First-principles data

## KAgI2 (potassium diiodoargentate) [Pnma]
DFT-HSE06 results
theoretical lowest direct bandgap: 3.32 eV
theoretical band-gap energy (incl. SOC): 3.08 eV

## MAX-phase GaNTi2
DFT-r2SCAN results
crystallographic density D_x: 5.75 g/cm^3
energy relative to competing phases: -47 meV per atom
electronic DOS g(E_F): 0.41 per eV per atom
measured: density = 5.75 g/cm³ (hexagonal, from lattice parameters)

## BeMgN [R-3m]
r²SCAN+rVV10 results
theoretical band gap: 0.00 eV

## CuLaSn [P63/mmc]
phonons alone in r²SCAN, at 300 K results
electron mean free path λ at 300 K (r2SCAN): 22.5 nm

## Br2Cd6Se5 [I-4m2]
r²SCAN+D4 results
E_exf: 10.4 meV/Å²

## RbHgGeF7 [Cmcm]
DFT-r2SCAN results
net spin moment: 0.00 μ_B/atom

## Br2CdSb [P-3m1]
r²SCAN+D4 results
minimum energy spacing between the highest and second-highest valence bands near the band edge: 0.00 eV
minimum eigenvalue of the hole effective-mass tensor: 0.25 m_e
energy separation to the next band at the valence band maximum: 0.00 eV
avg. intralayer hole eff. mass: 0.25 m_e

## AuLi3 [Fm-3m]
DFT-r2SCAN results
crystallographic density D_x: 5.91 g/cm^3
energy relative to competing phases: -7 meV per atom
cohesion energy: 2.43 eV per atom
electronic DOS g(E_F): 0.30 per eV per atom

## LiO6ReSr2 [R-3]
DFT-HSE06 results
theoretical lowest direct bandgap: 3.30 eV

## CuGaO2 [Pna21]
DFT-r2SCAN results
electron effective mass: 0.76 m_e

## ordered Mg0.5Hg0.5Br2 [R-3m]
optB86b-vdW results
net spin moment: 0.00 μ_B/atom

## ZrVO3(PO4) [C2/m]
r²SCAN, of the electrons alone, at long wavelengths results
real part of the refractive index: 1.750
Δn: 0.039